DFT results

Calculations on the Ru(10-14) GB with O_i at site 1 with PET-MAD (a learned potential) yield a per-defect segregation energy of -2.09 eV, a specific grain-boundary energy of 0.341 J/m2 and an excess free volume of 0.418 Å.

With PET-MAD (a learned potential), we obtain for Ru GB (10-13) with interstitial impurities (O at site 1, C at site 3) a per-defect segregation energy of -0.679 eV, a specific grain-boundary energy of -0.354 J/m2 and an excess free volume of 0.648 Å.

With PET-MAD (a learned potential), we obtain for P hopping along Ge(for Si³⁺)-O-Si⁴⁺ at a Si(110)/SiO2 interface, model A (across 19: Si-O-Si 143°) at +4.4% strain an energy after the jump minus energy before of 1.00 eV and an activation barrier E_a for the diffusion jump of 1.59 eV.

Calculations on atomic oxygen on the Tc monolayer supported on Ir/Re(0001) at a strain of +6% with PET-MAD (a learned potential) yield an O adatom adsorption energy (1/4 ML) of -4.95 eV, an adsorption energy of oxygen on increasing the coverage from 1/4 to 1/2 ML of -4.67 eV, an adsorption energy E_ads of the O added between 1/2 and 1 ML of -4.05 eV and a wavenumber of the perpendicular mode of adsorbed O at 1/4 ML of 480 cm-1.

Calculations on a Σ11(332) CSL boundary in W decorated with P in interstice 2 and O in interstice 3 with PET-MAD (a learned potential) yield a per-defect segregation energy of -2.62 eV, a specific grain-boundary energy of -1.21 J/m2 and an excess free volume of 0.856 Å.

With PET-MAD (a learned potential), we obtain for a Σ = 3 (112) boundary in molybdenum with oxygen occupying interstice 1 and the host atom removed from the spacious site (2-fold cell) a per-defect segregation energy of -1.51 eV, a specific grain-boundary energy of 0.34 J/m2 and an excess free volume of 0.521 Å.

With OrbMol (a learned potential, on PBE0 structures), we obtain for the elimination of SiO from H3Si-OSiF an E_a of 1.808 eV and an E_rxn of 1.820 eV.

Calculations on a Σ11(332) grain boundary in Cu, second form, with Si in hole 1 and Si in hole 2 and H in hole 3 with r2SCAN (our DFT code, relaxing) yield a per-defect segregation energy of 0.000288 eV, a specific grain-boundary energy of 0.87 J/m2, an excess free volume of 1.05 Å and a grain boundary specific resistivity of 0.4653 fΩ m².

With PET-MAD (a learned potential), we obtain for the Ru (10-12) GB with V_Ru (tight site, 3× cell) a per-defect segregation energy of -0.908 eV, a specific grain-boundary energy of 1.16 J/m2 and an excess free volume of 0.185 Å.

With LDA (VASP, on a learned potential's structure, mesh ang: 48), we obtain for a Σ3(112) grain boundary in Mo with N in hole 1 a per-defect segregation energy of -1.67 eV and a specific grain-boundary energy of -1.66 J/m2.

Calculations on substitutional Sb on Si site 1 of plane 1, with 4 Si nearest neighbors, in sample 1 of an amorphous Pt0.50Si0.50 contact to Si with r2SCAN yield a change in volume relative to the undoped structure of 7.87 Å^3, an energy change remaining after removal of the dopant of 0.00060 eV and a magnitude of the residual volume change ΔV_res after dopant removal of 0.23 Å^3.

Calculations on a Σ13(510) Rh grain boundary with B at interstitial site 3 and B substituted at the tight site with r2SCAN (our DFT code, on a learned potential's structure, coarse mesh) yield a per-defect segregation energy of -1.01 eV.

With r2SCAN (VASP, relaxed), we obtain for In for Si in plane 1 (site 3, with 2 Ti and 3 Si as neighbours) at a contact of amorphous Ti0.50Si0.50 on Si, sample 10 a segregation energy with respect to a bulk site of -1.26 eV, an electron barrier height shift of 0.120 eV and a change in volume relative to the undoped structure of 10.2 Å^3.

With PET-MAD (a learned potential, grain ang: 18, relaxed ang: 13), we obtain for the Ru(10-14) GB with S_i at site 1 a per-defect segregation energy of -1.70 eV and an excess free volume of 0.552 Å.

With PET-MAD (a learned potential), we obtain for C migration along Si⁴⁺-O-Si⁴⁺ in amorphous SiO2 (model A, across site 1, Si-O-Si angle 119°) a defect formation energy E_form, taking the atom in crystalline silicon as the reference of 3.88 eV and an energy after the jump minus energy before of 0.0753 eV.

With OrbMol (a learned potential, on PBE0 structures), we obtain for the pathway for CF(OCH3) insertion into the H3Si-AsH2 bond a binding energy E_b of the complex of 10.13 kJ/mol, an insertion barrier relative to separated reactants of 55.35 kJ/mol and an E(products) − E(reactants) of -121.62 kJ/mol.

Calculations on substitutional Sb on Ge site 6 (1 Ti, 1 Ge and 2 Si neighbors) in plane 1 of the amorphous Ti0.50(Si,Ge)0.50/Si0.5Ge0.5 contact (wide sample 6) with PET-MAD (a learned potential, unrelaxed) yield a segregation energy with respect to a bulk site of -0.931 eV.

With r2SCAN, we obtain for a Σ11(113) grain boundary in cobalt with phosphorus replacing the host atom at the small-volume site a per-defect segregation energy of -0.244 eV, a specific grain-boundary energy of 0.174 J/m2 and an excess free volume of 0.997 Å.

With PET-MAD (a learned potential, unrelaxed), we obtain for the in-film As-on-Si substitution with 7 Ti and 2 Si neighbours at the a-Ti0.50Si0.50-on-Si contact (site 6, wide sample 3) a segregation energy with respect to a bulk site of 0.0402 eV.

Calculations on Si-site In at the junction of amorphous Ti0.50(Si,Ge)0.50 with Si0.5Ge0.5 (sample no. 7, layer 1, site no. 1, local environment: 2 Ge, 2 Si) with PET-MAD (a learned potential, unrelaxed) yield a segregation energy with respect to a bulk site of -0.121 eV.

With BEEF-vdW (Quantum ESPRESSO), we obtain for O adsorbed on monolayer Ir on Au(111) an O adatom adsorption energy (1/4 ML) of -3.08 eV, an adsorption energy of oxygen on increasing the coverage from 1/4 to 1/2 ML of -1.96 eV, an adsorption energy E_ads of the O added between 1/2 and 1 ML of -1.60 eV, a Φ(1/4 ML) − Φ(clean) of -0.29 eV and a wavenumber of the perpendicular mode of adsorbed O at 1/4 ML of 284 cm-1.

With PET-OMATPES (a learned potential), we obtain for a Σ27(115) grain boundary in Co with B for its tight atom a per-defect segregation energy of -1.97 eV and an excess free volume of 0.405 Å.

Calculations on O hopping along Si⁰-Si¹⁺-SiH2(for O) at a Si(111)/SiO2 interface, model E (entry 20: Si-Si 2.30 Å, Si-O-Si 127°) with PET-MAD (a learned potential) yield an energy after the jump minus energy before of 0.0237 eV and an activation barrier E_a for the diffusion jump of 2.47 eV.

Calculations on the second structural variant of the Σ5 (100) twist boundary in copper with the tight-site atom removed from a 3-fold cell with PET-MAD (a learned potential) yield a per-defect segregation energy of -0.201 eV, a specific grain-boundary energy of 1.21 J/m2 and an excess free volume of 0.485 Å.